compound  symmetry  case  theory  electronic density of states near the Fermi level (within about 0.4 eV) [states/eV per atom]
tetragonal NiPdPtMo  P4mm, no. 99  neutral missing Mo atom, 32-atom cell  DFT (PBEsol)  0.954
rhombohedral Pd6Ba2GeAs  R-3m, no. 166  -  DFT (PBEsol)  0.377
rhombohedral SnPdF6  R-3, no. 148  -  DFT (PBEsol)  0.512
Zr5Ti3N8  P2/m  neutral H interstitial, 32-atom cell  r²SCAN+D3(BJ)-ATM  0.360